aqueous conversion of [Cu(C3H2O4)(OH)(H2O)2]⁻ (square pyramidal, doublet, ligand bound by 2 carboxyl O) to [Cu(C3H2O4)(OH)(H2O)]⁻ (square planar, doublet, ligand bound by 2 carboxyl O), balanced by liquid water; ligand, in any protonation state: malonate; LC-ωPBE-D3(BJ)/SMD//B3LYP-D4 with no outer waters (remark: not checked against measurements); standard Gibbs energy change at 25 °C: -6.4 kJ mol⁻¹
aqueous conversion of [WO2(C2H4O2)(OH)2(H2O)] (distorted octahedral, singlet, ligand bound by 1 carboxyl O, protonated at carboxyl O) to [WO2(C2H3O2)(OH)(H2O)] (octahedral, singlet, ligand bound by 2 carboxyl O), balanced by liquid water; ligand, in any protonation state: acetate; r2SCAN-D4/SMD//B3LYP-D4 with no outer waters (remark: not checked against measurements); standard Gibbs energy change at 25 °C: 6.5 kJ mol⁻¹
aqueous conversion of [V(OH)2(H2O)4]⁺ (octahedral, triplet) to [V(OH)2(H2O)3]⁺ (trigonal bipyramidal, triplet), balancing H2O in the liquid state; LC-ωPBE-D3(BJ)/SMD//B3LYP-D4 with no outer waters (remark: not checked against measurements); standard Gibbs energy change at 25 °C: 0.6 kJ mol⁻¹
aqueous conversion of [Zn(C2H4NO2)(OH)(H2O)3] (octahedral, singlet, ligand bound by 1 amine N and 1 carboxyl O) to [Zn(C2H4NO2)(OH)(H2O)2] (trigonal bipyramidal, singlet, ligand bound by 1 amine N and 1 carboxyl O), balanced by liquid water; ligand, in any protonation state: glycinate; LC-ωPBE-D3(BJ)/SMD//B3LYP-D4 with no outer waters (remark: not checked against measurements); standard Gibbs energy change at 25 °C: -16.2 kJ mol⁻¹
the aqueous conversion of [LaCl(H2O)7]²⁺ (square antiprismatic, singlet) to [LaCl(H2O)6]²⁺ (capped octahedral, singlet), balanced by liquid water; ωB97M-V/SMD//B3LYP-D4 with no outer waters (remark: not checked against measurements); standard Gibbs energy change at 25 °C: 8.4 kJ mol⁻¹
aqueous conversion of [Si(OH)3(H2O)2]⁺ (trigonal bipyramidal, singlet) to [Si(OH)3(H2O)]⁺ (tetrahedral, singlet), balancing H2O in the liquid state; r2SCAN-D4/SMD//B3LYP-D4 with no outer waters (remark: not checked against measurements); standard Gibbs energy change at 25 °C: 9.7 kJ mol⁻¹
aqueous conversion of [BF(OH)2] (trigonal planar, singlet) to [BF(OH)2(H2O)] (tetrahedral, singlet), balancing H2O in the liquid state; ωB97M-V/SMD//B3LYP-D4 with no outer waters (remark: not checked against measurements); standard Gibbs energy change at 25 °C: 24.7 kJ mol⁻¹
aqueous conversion of [Si(C3H2O4)(OH)4]²⁻ (trigonal bipyramidal, singlet, ligand bound by 1 carboxyl O) to [SiO(C3H2O4)(OH)2]²⁻ (tetrahedral, singlet, ligand bound by 1 carboxyl O), balanced by liquid water; ligand, in any protonation state: malonate; ωB97M-V/SMD//B3LYP-D4 with no outer waters (remark: not checked against measurements); standard Gibbs energy change at 25 °C: 27.2 kJ mol⁻¹
aqueous conversion of [TiOF4]²⁻ (distorted square pyramidal, singlet) to [TiF4(OH)2]²⁻ (octahedral, singlet), balancing H2O in the liquid state; r2SCAN-D4/SMD//B3LYP-D4 with no outer waters (remark: not checked against measurements); standard Gibbs energy change at 25 °C: 7.2 kJ mol⁻¹
aqueous conversion of [Cu(C4H3O6)(H2O)3]⁻ (square pyramidal, doublet, ligand bound by 1 alcohol O and 1 carboxyl O, protonated at alcohol O) to [Cu(C4H3O6)(H2O)3]⁻ (trigonal bipyramidal, doublet, ligand bound by 1 alcohol O and 1 carboxyl O, protonated at alcohol O), ligand, in any protonation state: L-tartrate; ωB97M-V/SMD//B3LYP-D4 with 12 explicit outer waters and a learned potential's vibrations (remark: not checked against measurements; unsure by about 10 kJ/mol); standard Gibbs energy change at 25 °C: 7.0 kJ mol⁻¹
aqueous conversion of [CrCl2(OH)2(H2O)2]⁻ (octahedral, quartet) to [CrCl2(OH)2(H2O)]⁻ (square pyramidal, quartet), balancing H2O in the liquid state; LC-ωPBE-D3(BJ)/SMD//B3LYP-D4 with no outer waters (remark: not checked against measurements); standard Gibbs energy change at 25 °C: 17.7 kJ mol⁻¹
aqueous conversion of [Mg(C3H2O4)(H2O)4] (octahedral, singlet, ligand bound by 2 carboxyl O) to [Mg(C3H2O4)(H2O)3] (trigonal bipyramidal, singlet, ligand bound by 2 carboxyl O), balanced by liquid water; ligand, in any protonation state: malonate; LC-ωPBE-D3(BJ)/SMD//B3LYP-D4 with no outer waters (remark: not checked against measurements); standard Gibbs energy change at 25 °C: 6.4 kJ mol⁻¹
aqueous conversion of [In(NO3)3(H2O)3] (octahedral, singlet, ligand bound by 3 O) to [In(NO3)3(H2O)4] (capped trigonal prismatic, singlet, ligand bound by 3 O), balanced by liquid water; ligand, in any protonation state: nitrate; ωB97M-V/SMD//B3LYP-D4 with no outer waters (remark: not checked against measurements); standard Gibbs energy change at 25 °C: 21.5 kJ mol⁻¹
aqueous conversion of [Hg(NO3)(H2O)5]⁺ (octahedral, singlet, ligand bound by 1 O) to [Hg(NO3)(H2O)4]⁺ (trigonal bipyramidal, singlet, ligand bound by 1 O), balanced by liquid water; ligand, in any protonation state: nitrate; ωB97M-V/SMD//B3LYP-D4 with 12 explicit outer waters and a learned potential's vibrations (remark: not checked against measurements; unsure by about 10 kJ/mol); standard Gibbs energy change at 25 °C: 10.0 kJ mol⁻¹
the aqueous conversion of [Zr(HPO4)(OH)2(H2O)3] (pentagonal bipyramidal, singlet, ligand bound by 2 phosphoryl O, protonated at phosphoryl O) to [Zr(H2PO4)(OH)3(H2O)2] (octahedral, singlet, ligand bound by 1 phosphoryl O, protonated at phosphoryl O ×2), balanced by liquid water; ligand, in any protonation state: phosphate; ωB97M-V/SMD//B3LYP-D4 with 12 explicit outer waters and a learned potential's vibrations (remark: not checked against measurements; unsure by about 10 kJ/mol); standard Gibbs energy change at 25 °C: 36.0 kJ mol⁻¹
aqueous conversion of [Co(O2)(H2O)5]⁺ (octahedral, quintet, ligand bound by 1 O) to [Co(O2)(H2O)4]⁺ (trigonal bipyramidal, quintet, ligand bound by 1 O), balanced by liquid water; ligand, in any protonation state: peroxide; LC-ωPBE-D3(BJ)/SMD//B3LYP-D4 with no outer waters (remark: not checked against measurements; a ligand is largely a radical, so the oxidation state is only formal); standard Gibbs energy change at 25 °C: 15.7 kJ mol⁻¹
aqueous conversion of [B(C6H5O2)(OH)2] (trigonal planar, singlet, ligand bound by 1 phenolic O, protonated at phenolic O) to [B(C6H4O2)(OH)] (trigonal planar, singlet, ligand bound by 2 phenolic O), balanced by liquid water; ligand, in any protonation state: catecholate; PBE0-D3(BJ)/SMD//B3LYP-D4 with no outer waters (remark: not checked against measurements); standard Gibbs energy change at 25 °C: -4.2 kJ mol⁻¹
the aqueous conversion of [MoO2(C3H4O3)(OH)(H2O)]⁻ (distorted octahedral, singlet, ligand bound by 1 alcohol O and 1 carboxyl O) to [MoO2(C3H5O3)(OH)2]⁻ (octahedral, singlet, ligand bound by 1 alcohol OH and 1 carboxyl O, protonated at coordinated alcohol O), balanced by liquid water; ligand, in any protonation state: L-lactate; LC-ωPBE-D3(BJ)/SMD//B3LYP-D4 with no outer waters (remark: not checked against measurements); standard Gibbs energy change at 25 °C: 27.9 kJ mol⁻¹
aqueous conversion of [Ni(C4H4O6)(H2O)5] (octahedral, triplet, ligand bound by 1 carboxyl O, protonated at alcohol O ×2) to [Ni(C4H4O6)(H2O)3] (octahedral, triplet, ligand bound by 1 alcohol OH and 2 carboxyl O, protonated at alcohol O and coordinated alcohol O), balanced by liquid water; ligand, in any protonation state: L-tartrate; r2SCAN-D4/SMD//B3LYP-D4 with no outer waters (remark: not checked against measurements); standard Gibbs energy change at 25 °C: -2.1 kJ mol⁻¹
aqueous conversion of [ZnCl2(H2O)2] (tetrahedral, singlet) to [ZnCl2(H2O)4] (octahedral, singlet), balancing H2O in the liquid state; LC-ωPBE-D3(BJ)/SMD//B3LYP-D4 with no outer waters (remark: not checked against measurements); standard Gibbs energy change at 25 °C: 35.0 kJ mol⁻¹
aqueous conversion of [HfCl4(H2O)2] (octahedral, singlet) to [HfCl4(H2O)4] (dodecahedral, singlet), balancing H2O in the liquid state; ωB97M-V/SMD//B3LYP-D4 with 12 explicit outer waters and a learned potential's vibrations (remark: not checked against measurements; unsure by about 10 kJ/mol); standard Gibbs energy change at 25 °C: 36.0 kJ mol⁻¹
aqueous conversion of [RuF4(OH)(H2O)]⁻ (octahedral, triplet) to [RuF4(OH)(H2O)]⁻ (octahedral, singlet); r2SCAN-D4/SMD//B3LYP-D4 with no outer waters (remark: not checked against measurements); standard Gibbs energy change at 25 °C: 87.3 kJ mol⁻¹
the aqueous conversion of [MoF(OH)3(H2O)2] (distorted octahedral, triplet) to [MoOF(OH)(H2O)2] (square pyramidal, singlet), balanced by liquid water; LC-ωPBE-D3(BJ)/SMD//B3LYP-D4 with no outer waters (remark: not checked against measurements); standard Gibbs energy change at 25 °C: 38.4 kJ mol⁻¹
aqueous conversion of [CdCl2(OH)(H2O)2]⁻ (trigonal bipyramidal, singlet) to [CdCl2(OH)(H2O)3]⁻ (octahedral, singlet), balancing H2O in the liquid state; ωB97M-V/SMD//B3LYP-D4 with 12 explicit outer waters and a learned potential's vibrations (remark: not checked against measurements; unsure by about 10 kJ/mol); standard Gibbs energy change at 25 °C: 1.0 kJ mol⁻¹
aqueous conversion of [WO(HO2)(H2O2)(O2)(OH)] (roughly pentagonal bipyramidal, singlet, ligand bound by 3 O and 2 OH, protonated at O and coordinated O ×2) to [WO(HO2)2(O2)(H2O)] (pentagonal bipyramidal, singlet, ligand bound by 4 O and 1 OH, protonated at O and coordinated O), balanced by liquid water; ligand, in any protonation state: peroxide; PBE0-D3(BJ)/SMD//B3LYP-D4 with no outer waters (remark: not checked against measurements); standard Gibbs energy change at 25 °C: 3.3 kJ mol⁻¹
aqueous conversion of [Fe(NH3)3(H2O)3]²⁺ (octahedral, quintet) to [Fe(NH3)3(H2O)3]²⁺ (octahedral, singlet); r2SCAN-D4/SMD//B3LYP-D4 with no outer waters (remark: not checked against measurements); standard Gibbs energy change at 25 °C: 84.7 kJ mol⁻¹
aqueous conversion of [La(C2H4NO2)(H2O)8]²⁺ (tricapped trigonal prismatic, singlet, ligand bound by 1 carboxyl O) to [La(C2H4NO2)(H2O)7]²⁺ (dodecahedral, singlet, ligand bound by 1 carboxyl O), balanced by liquid water; ligand, in any protonation state: glycinate; ωB97M-V/SMD//B3LYP-D4 with no outer waters (remark: not checked against measurements); standard Gibbs energy change at 25 °C: -7.5 kJ mol⁻¹
aqueous conversion of [In(C3H3NS)(H2O)5]³⁺ (octahedral, singlet, ligand bound by 1 ring N) to [In(C3H3NS)(H2O)6]³⁺ (pentagonal bipyramidal, singlet, ligand bound by 1 ring N), balanced by liquid water; ligand, in any protonation state: thiazole; LC-ωPBE-D3(BJ)/SMD//B3LYP-D4 with no outer waters (remark: not checked against measurements); standard Gibbs energy change at 25 °C: 24.2 kJ mol⁻¹
aqueous conversion of [Zr(NH2O)(OH)(H2O)5]²⁺ (distorted dodecahedral, singlet, ligand bound by 1 O on N and 1 amine N) to [Zr(NH2OH)(OH)2(H2O)4]²⁺ (pentagonal bipyramidal, singlet, ligand bound by 1 O on N, protonated at amine N), balanced by liquid water; ligand, in any protonation state: hydroxylamine; r2SCAN-D4/SMD//B3LYP-D4 with no outer waters (remark: not checked against measurements); standard Gibbs energy change at 25 °C: 2.9 kJ mol⁻¹
aqueous conversion of [Zr(C2H3O2)(OH)(H2O)6]²⁺ (dodecahedral, singlet, ligand bound by 1 carboxyl O) to [Zr(C2H3O2)(OH)(H2O)5]²⁺ (dodecahedral, singlet, ligand bound by 2 carboxyl O), balanced by liquid water; ligand, in any protonation state: acetate; PBE0-D3(BJ)/SMD//B3LYP-D4 with no outer waters (remark: not checked against measurements); standard Gibbs energy change at 25 °C: -18.1 kJ mol⁻¹
the aqueous conversion of [Fe(C2H4NO2)(H2O)4]²⁺ (octahedral, sextet, ligand bound by 1 O on N and 1 carbonyl O, protonated at amide N) to [Fe(C2H4NO2)(H2O)5]²⁺ (pentagonal bipyramidal, sextet, ligand bound by 1 O on N and 1 carbonyl O, protonated at amide N), balanced by liquid water; ligand, in any protonation state: acetohydroxamate; ωB97M-V/SMD//B3LYP-D4 with no outer waters (remark: not checked against measurements); standard Gibbs energy change at 25 °C: 21.5 kJ mol⁻¹
aqueous conversion of [Si(C4H4O6)(OH)3]⁻ (trigonal bipyramidal, singlet, ligand bound by 1 alcohol O and 1 carboxyl O, protonated at alcohol O and carboxyl O) to [Si(C4H3O6)(OH)2]⁻ (tetrahedral, singlet, ligand bound by 1 alcohol O and 1 carboxyl O, protonated at alcohol O), balanced by liquid water; ligand, in any protonation state: L-tartrate; LC-ωPBE-D3(BJ)/SMD//B3LYP-D4 with no outer waters (remark: not checked against measurements); standard Gibbs energy change at 25 °C: 17.5 kJ mol⁻¹